| formula | symmetry | method | formation enthalpy [eV/atom] |
|---|---|---|---|
| Au5CaMg | No. 119 | r2SCAN | -0.57 |